First-principles data

Compound; Symmetry; Case; Functional; Remark; Result
SiO2(101) (α-cristobalite, 4.9 single silanols/nm²); -; "reaction O-GeMe3* + H → O-GeMe2* + CH4 (ligand's removal by a hydrogen atom; following O-H* + GeMe4 → O-GeMe3* + CH4; the grafted Ge is bonded to one O of the surface), cell area 1.63 nm²"; r2SCAN+rVV10; -; "vacuum-aligned highest occupied eigenvalue of the slab in the final state without any gas-phase product -5.33 eV; lowest unoccupied eigenvalue of the final-state slab (E_vac = 0, any gas-phase product removed) -3.37 eV; μ_after − μ_before for the surface in this step (per cell, outward component, without any gaseous product) -0.08 e Å"
diamond(111) that is otherwise H-covered; -; reaction CH3* + H* → CH4(g) (recombinative desorption) at two neighbouring top atoms (C-CH3 and C-H), cell area 0.88 nm²; RPBE//r2SCAN+rVV10; "r2SCAN+rVV10 missed its lab check on barriers; a spin crossing wasn't calculated; a structure isn't fully relaxed"; back-reaction barrier from the surface-bound products 0.82 eV
a-In–Ga–Zn–O with cation ratio In:Ga:Zn = 3:1:1; -; "O atom (bonded to 1 In and 2 Ga; 2.78 Å from the defect) at an O vacancy holding two H (charge +2; as one H on metal and a hydroxyl; the missing O was bonded to 2 In and 1 Ga; nearest metals Ga at 1.7 Å, In at 2.3 Å, In at 2.9 Å, In at 3.3 Å and Zn at 3.4 Å)"; LAK on r2SCAN geometries; "such values missed their lab check; a learned potential made the glass; includes a lasting rearrangement of the glass"; ¹⁷O quadrupolar coupling constant C_Q 2.78 MHz
SiH3N(CH3)2(ads) → N(CH3)2(ads) + SiH3(ads) on the Si-terminated (10-12) surface of TaSi2 at a CH3O precoverage of 7.9 nm⁻²; -; supercell area of 1.53 nm²; RPBE//rev-vdW-DF2; "the surface itself rearranges; the layer rearranges into a lower form than its reference; an adsorbed state may be short-lived; it may split as it lands; the layer has a lower arrangement that the search missed; counts from the reactant's rearranged layer; the top may be too high, as its layer is in a higher form than the reactant's; the search may have missed a lower arrangement of the layer; may include a further rebuilding of the surface; only an estimate, as no saddle converged; the reactant is unbound in this method, so this means little"; transition-state energy relative to the adsorbed reactant 2.93 eV
Pca2_1 Hf0.5Zr0.5O2(001) ferroelectric capacitor with RuAl(110) top and bottom electrodes in short circuit; -; 8 cation planes thick, ordered alloy, CsCl-type RuAl strained to fit the film, abrupt single-domain model, polarization counted from cubic fluorite, with 1/2 O added for each outermost cation at its top interface, polarized toward the top interface, at the interface that the polarization points toward; r2SCAN+rVV10; "not checked against measurements; the film reconstructed here"; "distance along the interface normal from the film's last cations to the 1st electrode layer 2.62 angstrom; first-layer buckling of the electrode 0.37 angstrom; Bader charge per unit area of the electrode half nearer the interface 4.35 e/nm²; mean Bader charge on the outermost oxygen atoms of the film -1.35 e; maximum height of the film's O atoms above its outermost cation plane 1.26 angstrom"
moly disilicide; I4/mmm; Nb in solid solution, rich limits from the elemental reference phases or the onset of spontaneous vacancy formation, neglecting secondary compound phases; PBEsol on r2SCAN geometries; "the same calculation in r2SCAN missed its lab check; may not be converged with the cell's size; this route is in doubt"; "activation energy for Mo-vacancy-mediated diffusion at equilibrium under Mo-rich conditions, referenced to the most stable site 10.05 eV; equilibrium activation energy for diffusion by the Mo vacancy mechanism, relative to its most stable site (Si-rich limit) 8.24 eV"
fluorinated monoclinic ZrO2(-111), with 18.0 F per nm²; -; "reaction Zr(C2H5)* + 3 F* → Zr vacancy + ZrF3(C2H5)(g) at a top Zr atom (originally bonded to 6 F; already out on the surface, 6.4 Å from its lattice site), in a rebuilt form of the surface, 1.33 nm² cell"; r2SCAN+rVV10; "not checked against measurements; includes a rearrangement of the surface; the surface has many rebuilt forms, and lower ones may exist; the surface is metastable, as it has a lower form"; desorption energy of the etching product 2.70 eV
m-hafnium dioxide; -; interstitial Ni atom, minimum-energy configuration at every charge state; HSE; "the supercell may bias an open shell's anisotropy; not checked against measurements"; "minimum eigenvalue of the elastic dipole tensor P(q = +1), electron chemical potential at the VBM (positive for a defect that expands the host) 2.7 eV; middle principal elastic dipole moment at charge +1, Fermi level at VBM (sign convention: positive expands the crystal) 8.5 eV; largest principal elastic dipole component, q = +1, Fermi level referenced to and set at the VBM (positive sign for lattice dilation) 11.6 eV"
SiH2(NHtBu)2 adsorbed on bare Si0.5Ge0.5(100), with buckled dimers (p(2×2)); -; coverage 0.41 per nm², intact; RPBE-D3//r2SCAN+rVV10; "the same calculation in r2SCAN+rVV10 missed its lab check; one random arrangement of the alloy; at best metastable, as a reacted form is lower in r2SCAN+rVV10"; E_ad (negative values indicate attraction to the surface) -1.13 eV
aqueous-phase Si-O bond-breaking reaction between the H2F3⁻ anion and Si(OH)2F-OH; -; explicit solvation by 3 further H2O, 1 mol dm⁻³ etchant, by an associative mechanism; ωB97M-V/C-PCM//B3LYP-D4; this method missed its lab check; "ΔG‡ at 25 °C (maximum rise in G from the reactants or any prior minimum) 33.1 kJ/mol; log10 of the reaction rate per bond in 1/s from the Eyring equation at 25 °C with 1 M etchant 7.0"
a shorted capacitor of wurtzite AlN (0001) between Al(111) electrodes; -; 8 cation planes thick, fcc Al strained to fit the film, abrupt single-domain model, polarized from bottom to top, with one N vacancy in the layer of cation plane 5 from the bottom, one per 58 Å², neutral cell, planes counted from the interface that the polarization points away from; r2SCAN+rVV10; "not checked against measurements; an electrode reconstructed"; "average cation charge from Bader analysis in cation layer 7 2.40 e; average cation charge from Bader analysis in cation layer 8 2.06 e"
rutile TiO2; P42/mnm; Ir on Ti's site, charge 0, spin 1/2, about C2h symmetry, nucleus: Ti with 6 O at 1.92 to 1.99 Å, 3.59 Å from the atom with the most spin, mean of 4 alike; PBEsol on HSE06 geometries; not checked against measurements; nuclear quadrupole coupling constant C_Q of ⁴⁷Ti -15.4 MHz
aqueous cleavage of the Si-Si bond of Si(OH)3-SiH2CH3 (a cluster model of carbon-doped silicon) by F⁻; -; associative alternative to the lowest reaction path identified, at 1 M etchant with 3 more explicit waters; ωB97M-V/SMD//B3LYP-D4; this method missed its lab check; ΔG‡ at 25 °C (maximum rise in G from the reactants or any prior minimum) 73.9 kJ/mol
RhAl(110)/SiO2(0001) coincidence interface (α-quartz, O-terminated), Ti on Al site; -; one solute per 1.25 nm² of interface, lattice-matched at 10:6 surface cells with a 0° twist, mismatch strain of 0.9% and -1.1% taken up by SiO2; RPBE; "the same calculation in r2SCAN missed its lab check; an idealized interface, with no sites tried inside the SiO2; the partner has distorted; the conductor would break within itself first; the fracture surfaces are metastable; the bare oxygen-rich face may have a lower form"; Rice-Wang strengthening energy per solute atom (positive = strengthening, negative = embrittling), solute remaining on the RhAl surface 0.48 eV
wurtzite aluminium nitride; P6_3mc; complex formed by Ti at the Al position and an interstitial H atom, net magnetization 1 μB (q = +1), 0 μB (q = 0), metastable geometry for q = 0; r²SCAN; "one charge is never the lowest (negative U); a lower electronic state was found"; "ΔQ in the one-dimensional configuration coordinate diagram (+1/0) 2.13 amu^½ Å; peak atomic displacement for the +1/0 charge-state pair 0.23 angstrom"
borophosphosilicate glass (BPSG) with 3 B and 2 P atoms per 14 Si atoms (Si28B6P4O75 cell); -; reaction P-O + H2S → P-SH + H-O of one molecule with one P-O bond, at one 1.57 Å bond picked for a low transition state and for a low product, with the attacked P bonded to 4 O, and the leaving O to 1 P and 1 Si at an angle of 151° to the bond, at the transition state; r2SCAN+rVV10; "the glass is a bond-switching model; other bonds change too; the highest of 2 saddles; a higher saddle may lie on the way"; "imag. freq. (rest of host fixed) 116 cm^-1; P···O separation of the attacked centre and the leaving atom 2.20 angstrom; separation between the P under attack and the incoming molecule's S 2.09 angstrom; distance between the S of the molecule and the transferred H 3.68 angstrom; interatomic distance between the departing O and the migrating H 1.58 angstrom"
zinc blende cadmium(II) telluride; -; complex formed by Cl at the Te position and an interstitial H atom, charge 0, Cs symmetry, local vibrational mode: the highest of 4, an asymmetric Cd-H-Cd stretch; RPBE at r2SCAN's lattice; rough, as the stretch pulls hard on its neighbours; vibrational wavenumber in the harmonic approximation using a cell with 64 sites and a single k point 1444 cm^-1
aqueous oxidation of the Si-Si bond of SiF3-SiH2BH3⁻ (a cluster model of boron-doped silicon) by H2O2; -; multistep oxidation in 1 M etchant with 3 extra explicit solvent waters; r2SCAN-D4/SMD//B3LYP-D4; "this method missed its lab check; the change with temperature is unreliable"; log10 of the reaction rate per bond in 1/s from the Eyring equation at 80 °C with 1 M etchant 4.1
dissociation of adsorbed AlH(CH3)2Cl into AlH(CH3)2* and Cl* on Al-terminated NiAl(100); -; -; RPBE//rev-vdW-DF2; a bond is so stretched that an adsorbate may be little more than its pieces; transition-state energy relative to the adsorbed reactant 0.24 eV
the aqueous cleavage of the Si-O bond of Si-OH at a bridgehead of the cage Si(OSiH2O)3SiH (a cluster model of SiO2) by water; -; 3 further explicit waters, in pure water, associative path; LC-ωPBE-D3(BJ)/SMD//B3LYP-D4; "this method missed its lab check; the change with temperature is unreliable"; "log10 of the Eyring rate constant per bond (s⁻¹) in pure water at 80 °C -1.2; log10 of the Eyring rate constant per bond (s⁻¹) in pure water at 160 °C -0.5"
amorphous In-Ga-Zn oxide (In:Ga:Zn = 2:1:2); -; "hydroxyl's O at interstitial H (charge -1; with two electrons trapped on metals)"; LAK ΔSCF on r2SCAN geometries; "a learned potential made the glass; without the cell's charged background, about 0.2 eV higher per unit of positive charge; most sites may ionize in a larger cell; some sites aren't minima in HSE06; most sites include a lasting rearrangement of the glass; most sites are probably less stable than at charge +1"; "O 1s BE shift vs. the defect-free film's O mean (average of 30 sites) 1.05 eV; O 1s core-level binding energy shift relative to the O average in the defect-free film (minimum over 30 sites) 0.09 eV; E_b(O 1s, highest of 30 sites) − E_b(O 1s, defect-free film mean) 1.86 eV; O 1s ⟨ΔE_b⟩ over the 3 sites with bonds to 2 In (zero at the mean O binding energy of the film without defects) 1.04 eV; O 1s core-level shift (CLS) from the mean O 1s binding energy of the defect-free film, averaged over the 3 sites with 2 In and 1 Ga nearest neighbours 1.50 eV; O 1s core-level shift (CLS) from the mean O 1s binding energy of the defect-free film, averaged over the 7 sites with 2 In and 1 Zn nearest neighbours 0.87 eV"
otherwise clean GaAs(110), strained by +1.5% in its plane; -; reaction CH3* + H* → CH4(g) (recombinative desorption) at two bonded surface atoms (Ga-CH3 and As-H), 1.39 nm² cell; r2SCAN+rVV10; -; "Bader charge of the reacting As atom at the transition state -0.57 e; Bader charge of the reacting Ga atom at the transition state 0.86 e; Bader charge of the reacting H atom at the transition state 0.01 e; Bader charge of the reacting C atom at the transition state -0.39 e"
gaseous ZnEt2; -; name: diethylzinc (DEZ); binary-encounter-Bethe (BEB) theory on G0W0 levels//ωB97X-D3(BJ); this method missed its lab check; maximum total electron-impact ionization cross section 15.6 Å²
rearranged form of amorphous Ta2O5 with OH, after adsorbing 3.1 HCl per nm²; -; removal of one surface atom as H2O(g), 1.27 nm² cell; HSE06//r2SCAN+rVV10; "not checked against measurements; an upper bound; one patch of a glass that a learned potential made; the starting surface has a lower form"; E_removal (easiest site found, any ligands from the surface) 0.66 eV